First-principles data

According to DFT (PBEsol), RhCo (10-10) (P63/mmc, hexagonal) (9.0 Å thin film) has a surface formation energy of 2.41 J m-2.
According to DFT (r2SCAN), LaScGe (100) (I4/mmm, tetragonal) (4.3 Å thin film) has a surface formation energy of 1.04 J m-2.
At the DFT (LDA) level, Mg4SSe3 (11-20) (P-6m2, hexagonal) (8.9 Å thin film) (remark: doubtful: it includes the strain energy of another functional's geometry) shows a surface formation energy of 0.54 J m-2.
At the DFT (LDA) level, the (11-20) facet of cadmium tin arsenide (CdSnAs2) (R-3m, rhombohedral) (7.9 Å thin film) shows a surface formation energy of 0.73 J m-2.
According to MACE-MPA-0 (machine-learned potential), MgZnO2 (10-10) (R-3m, rhombohedral) (5.2 Å thin film) has a surface formation energy of 1.44 J m-2.
At the DFT (PBEsol) level, the (11-20) surface of Hg2SSe (P3m1) (10.6 Å film) shows a surface formation energy of 0.19 J m-2.
At the SevenNet-0 (machine-learned potential) level, Co3NiCu2 (100) (C2/m, monoclinic) (8.3 Å thin film) shows a surface formation energy of 1.58 J m-2.
According to WC, CdSn2Te3 (10-10) (P-3m1, trigonal) (7.8 Å thin film) has a surface formation energy of 0.45 J m-2.